{"formula": "Ba2NiRh", "sg": "R3m, No. 160", "xc": "r2SCAN+rVV10", "depth of a free layer's highest filled level below the vacuum's [eV]": 2.80, "step in the vacuum level across a free layer [eV]": 0.00, "calculated excess of a free layer's band gap over the crystal's [eV]": 0.00, "net moment of a free layer [μB per nm²]": 3.5, "exfoliation energy [meV/Å²]": 37.2}